When ZrTaNbSi6 in P2 is calculated with HSE06, the calculated energy gap is 0.00 eV.
When TaIr2Ni in P4/mmm is calculated with LDA (remark: without LO-TO splitting), the highest phonon wavenumber at q = 0 (without LO–TO splitting) is 218 1/cm.
When Ti3ZnC2 in P63/mmc is calculated with HSE06, the N(E) within ~0.4 eV of EF is 0.311 states/eV per atom.
When SrSe3 in Pc is calculated with PBEsol, the minimum optical phonon frequency ω_min at the Γ point (imaginary modes negative) is 36.14 1/cm.
When Ti4IrPt in P4/mmm is calculated with r2SCAN+D3(BJ)-ATM+SOC, the average volume per atom is 15.4 Å³/atom.
We ran TM on In6Sb3Te2Se in C2/m and found that its N(E) within ~0.4 eV of EF is 0.343 states/eV per atom.
We ran LDA on CsKPdC2 in P3m1 and found that its average volume per atom is 24.9 Å³/atom.
We ran r²SCAN on monoclinic BaBiO3 in C2/m (-1% biaxial strain in the (001) plane) and found that its maximum first-shell bond length around oxygen is 2.295 Å and its lattice strain perpendicular to the (001) planes is 0.934 %.
When Zn2AsBr in I-42d is calculated with optPBE-vdW, the K0 is 35 GPa.
When HfSn3Se8 in P-3m1 is calculated with HSEsol, the calculated energy gap is 0.77 eV.
When WV2TaC4 in R3m is calculated with PBEsol, the elastic stiffness c33 is 563.6 GPa, the elastic stiffness c44 is 239.8 GPa, the Poisson's ratio (Voigt–Reuss–Hill average) is 0.241, the isotropic aggregate VP is 7.452 km s⁻¹, the S-wave velocity of the polycrystalline material is 4.354 km s⁻¹ and the θD^el is 673.9 K.
When NiPSe in Pmn21 is calculated with r²SCAN, the minimum optical phonon frequency ω_min at the Γ point (imaginary modes negative) is 126.9 1/cm.
When AlLaSn in P63/mmc is calculated with r²SCAN (remark: doubtful), the N(E) within ~0.2 eV of EF is 0.236 states/eV per atom.
We ran r²SCAN on Ga3Al2N2As3 in R3m (remark: without LO-TO splitting) and found that its highest phonon wavenumber at q = 0 (without LO–TO splitting) is 692 1/cm.
We ran LDA on BaMgCu2P2 in P-3m1 and found that its calculated energy gap is 0.00 eV.
When RaPbSe2 in R-3m is calculated with SOGGA, the K0 is 46 GPa.